DFT results

1. PtS6SnTi in R3, (0001)-plane biaxial strain: +2.4%: LDA V/N 20 Å³ per atom
2. Be2GeP3SbSi in P1: SCAN V/N 19 Å³ per atom
3. Al3CoPt2Ti3 in P-62m: r2SCAN (remark: without LO-TO splitting) highest phonon wavenumber at q = 0 (without LO–TO splitting) 366 cm-1
4. Al4Co5Ge in P4/mmm, uniaxial [001] strain of +1%: r²SCAN+rVV10 density of states within about 0.2 eV of the Fermi energy 0.350 states/eV per atom, spin polarisation in the vicinity of the Fermi level 54.20 %, maximum local spin moment 0.781 μB
5. CaGePPd2 in I4mm: r²SCAN-L density of states within about 0.2 eV of the Fermi energy 0.473 states/eV per atom
6. ordered Zn0.5Hg0.5S in Pmn21, (001)-plane biaxial strain: +0.75%: HSE06 a-axis lattice constant 4.042 Å, unit-cell parameter b 7.066 Å, unit-cell edge length c 6.729 Å, crystallographic density D_x 5.705 g/cm3, nearest-neighbor distance averaged over all atoms 2.411 Å, shortest center-to-vertex distance in the Zn coordination polyhedron 2.380 Å
7. AlMn3V2 in P4/mmm: PBEsol ΔE_f -0.3 eV atom⁻¹
8. Ca3Cu2 in P-3m1: PET-MAD-S 1.6 (machine-learned potential) (remark: without LO-TO splitting) highest phonon wavenumber at q = 0 (without LO–TO splitting) 196 cm-1
9. Co4FeRu3 in Im-3m: HSE06 (remark: without LO-TO splitting) highest phonon wavenumber at q = 0 (without LO–TO splitting) 290 cm-1
10. MgPtRhSc in F-43m: PBEsol V/N 16 Å³ per atom
11. Pb4S3Se2Zn in R3m: r2SCAN calculated band gap E_g 0.8 eV
12. AuSnZr6 in Pm-3: PBEsol density of states within about 0.4 eV of the Fermi energy 0.829 states/eV per atom, VRH shear modulus G 64.71 GPa, VRH Young's modulus 164.7 GPa, elastic tensor component C11 235.9 GPa, elastic tensor component C12 62.95 GPa, elastic tensor component C44 53.21 GPa
13. AuCa2P2Pt in P-6m2: r2SCAN wavenumber of the lowest-lying optical phonon at the Brillouin zone centre (negative if imaginary) 56.39 cm-1
14. AlAsGa4P4 in Imm2, (010)-plane biaxial strain: +1.6%, cell clamped out of plane: r2SCAN E(ε) − E(0) 6.765 meV per atom, mean biaxial stress (tension positive) 3.148 GPa
15. Pt3Ru in I4/mmm: HSE06 density of states within about 0.2 eV of the Fermi energy 0.807 states/eV per atom, Fermi-surface average of v_F 4.869 10⁵ m/s
16. YCu2Al3 in P6/mmm: PET-OMat-S (machine-learned potential) elastic tensor component C44 74.27 GPa, Poisson's ratio (Hill) 0.223, longitudinal wave speed c_L in a polycrystal 6.050 km/s, shear sound speed (polycrystalline) 3.610 km/s, Debye temperature from elastic constants 464.8 K
17. ordered InSe0.25S0.75 in Cm: r²SCAN+D3(BJ) (remark: without LO-TO splitting) highest phonon wavenumber at q = 0 (without LO–TO splitting) 310 cm-1
18. Cu3Ni2Pt in P3m1: PET-OMat-S (machine-learned potential) V/N 12 Å³ per atom
19. AlBN2 in P-4m2, strained +0.75% in shear between [100] and [001]: RS-DDH calculated band gap E_g 4.8 eV
20. BrClHNa in Cm, (100)-plane biaxial strain: +0.75%: r²SCAN+D3(BJ) calculated minimum direct energy gap 5.391 eV
21. NNi3Pt in Pm-3m: HSE06 ΔE_f 0.0 eV atom⁻¹
22. CrMo2NbO6 in R3: PBEsol+DMFT calculated band gap E_g 0.0 eV
23. CaGaPt2Sr in Imm2, (010)-plane biaxial strain: -1.5%: r2SCAN (remark: without LO-TO splitting) highest phonon wavenumber at q = 0 (without LO–TO splitting) 222 cm-1
24. InSb-I, uniaxial [110] strain of +2%: LAK E(ε) − E(0) 2.344 meV per atom, tension-positive uniaxial stress 1.104 GPa
25. NTi4 in Cmmm: r²SCAN+rVV10 V/N 14 Å³ per atom
26. HgCd2Sn2Te5 in Imm2: AM05 (remark: doubtful: it includes the strain energy of another functional's geometry) ΔE_f -0.2 eV atom⁻¹
27. AgCaO4P in I-4: AM05 orientationally averaged electronic relative permittivity ε_r,∞ 2.776, directionally averaged long-wavelength refractive index 1.666, Δn (n_e − n_o) -0.018
28. Cs2Rb2Br3I in Cmmm: WC (remark: doubtful: it includes the strain energy of another functional's geometry) ΔE_f -1.8 eV atom⁻¹
29. Mg3PbSeTe3 in P3m1: PBEsol ΔE_f -0.7 eV atom⁻¹
30. Al6P5As in P-4m2: r2SCAN (remark: without LO-TO splitting) highest phonon wavenumber at q = 0 (without LO–TO splitting) 485 cm-1
31. LuRb2SbTe4 in P2/m: PBEsol V/N 36 Å³ per atom
32. PtSSe3Ti in Pm: HSE06+D3(BJ) calculated minimum direct energy gap 0.743 eV